First-principles data

TiTaSTe3 [P3m1] by r2SCAN+D3(BJ) → density ρ 7.086 g/cc, average nearest-neighbor distance 2.667 Å, unit-cell edge length a 3.631 Å, c-axis lattice parameter 13.21 Å, average distance from the Ti site to its 6 nearest neighbors 2.738 Å
PtCoSn [C2/m] by LDA (remark: doubtful: it includes the strain energy of another functional's geometry) → heat of formation -0.07 eV/atom
RhCo7 [P-6m2] by SevenNet-l3i5 (machine-learned potential) → V/N 11.3 A^3/atom
Ga2Al2N3Sb [R3m] by PET-MAD-S 1.6 (machine-learned potential) (remark: doubtful: the cell is unstable against strain in DFT) → bulk modulus B_0 98 GPa
CoCu [P-3m1], at 5 GPa by PBEsol → net spin moment 0.78 μB/atom
WCo3 [R-3m] by N12 → average DOS within approximately ±0.4 eV of the Fermi level 0.869 states/eV per atom, spin polarization near the Fermi level -7.58 %, maximum atom-resolved spin moment 0.357 μB
CoPt2Ni8 [C2/m], +1% biaxial strain in the (010) plane by HSE06 → theoretical band-gap energy 0.00 eV
CsMoSeO6 [P312] by r2SCAN → theoretical band-gap energy 0.00 eV
TiRhCu4 [F-43m] by HSE06 → average DOS within approximately ±0.2 eV of the Fermi level 0.527 states/eV per atom
Ir7Cd [Fm-3m] by HSE06 (remark: without LO-TO splitting) → highest Γ-point phonon frequency 241 cm-1
NiB4 [R-3m] by OFR2 → V/N 7.3 A^3/atom
HfMo3N4 [C2/m], -3% uniaxial strain along [001] by PET-OMAD-S (machine-learned potential) → energy relative to the unstrained structure 11.83 meV per atom, uniaxial stress σ (positive in tension) -12.35 GPa
Sn5Zn2Se3Te4 [Imm2] by PET-OMAD-S (machine-learned potential) → V/N 26.5 A^3/atom
Ti3Fe3CN5 [P3m1] by HSE12s → net spin moment 0.56 μB/atom
Pb4SSe2Te [Cccm] by GFN1-xTB (tight binding) → bulk modulus B_0 99 GPa
PbHg3TeSe3 [Cm] by vdW-DF-cx (remark: doubtful: it includes the strain energy of another functional's geometry) → heat of formation -0.25 eV/atom